DFT results

| compound | case | theory | remark | E_th (thermochemical, 0 K) [eV] |
|---|---|---|---|---|
| electron-impact fragmentation of CoI(CO) gas into the cation Co(CO)⁺ and the atomic anion I⁻ | - | r2SCAN-D4//ωB97X-D3(BJ) | not checked against measurements | 7.74 |
| gas-phase dissociative electron attachment e⁻ + tBu-dad → (CH3)3CNCHCHNC(CH2)(CH3)2 + H⁻ | parent molecule: 1,4-di-tert-butyl-1,4-diazabutadiene | PBE0-D3(BJ)//ωB97X-D3(BJ) | not checked against measurements | 3.60 |
| gas-phase dissociative ionization e⁻ + AlMe3 → AlMe2 + CH3⁺ + 2 e⁻ | - | ωB97M-V//ωB97X-D3(BJ) | not checked against measurements | 13.36 |
| gas-phase dissociative ionization e⁻ + Mo(EtCp)(CO)(NO) → Mo(CO)(NO) + EtCp⁺ + 2 e⁻ | - | PBE0-D3(BJ)//ωB97X-D3(BJ) | not checked against measurements; the double hybrid and the other functionals disagree; a ground state's spin is unsure | 12.24 |
| gas-phase dissociative ionization e⁻ + Mo(NtBu)Me → Mo(NtBu) + CH3⁺ + 2 e⁻ | - | ωB97M-V//ωB97X-D3(BJ) | not checked against measurements; a ground state's spin is unsure | 12.59 |
| dissociative electron attachment to gas-phase NbOF3 yielding NbF3⁻ + O | - | B2GP-PLYP-D3(BJ)//ωB97X-D3(BJ) | not checked against measurements; a ground state's spin is unsure | 6.87 |
| gas-phase dissociative ionization e⁻ + Hf(MeCp)2 → Hf(MeCp)⁺ + MeCp + 2 e⁻ | - | PBE0-D3(BJ)//ωB97X-D3(BJ) | not checked against measurements; a ground state's spin is unsure | 10.35 |
| capture of a free electron by vapor-phase MoO(OH) with dissociation to MoO⁻ + OH | - | PBE0-D3(BJ)//ωB97X-D3(BJ) | not checked against measurements; a ground state's spin is unsure | 3.90 |
| electron-impact ion-pair formation from gas-phase ReO(OH) yielding ReO⁺ and OH⁻ | - | ωB97M-V//ωB97X-D3(BJ) | not checked against measurements; a ground state's spin is unsure | 11.96 |
| gas-phase DEA reaction e⁻ + TaH → Ta⁻ + H | - | CCSD(T)//ωB97X-D3(BJ) | not checked against measurements; includes a large, rough spin-orbit shift; a ground state's spin is unsure; an atom's spin-orbit lowering may be too small | 2.38 |
| gas-phase EI fragmentation pathway InF2(OH) + e⁻ → [InF2]⁺ + OH + 2e⁻ | - | B2GP-PLYP-D3(BJ)//ωB97X-D3(BJ) | not checked against measurements | 12.43 |
| gas-phase DEA channel Zr(GeH3)Cl3 + e⁻ → ZrCl3 + GeH3⁻ | - | PBE0-D3(BJ)//ωB97X-D3(BJ) | not checked against measurements | 0.74 |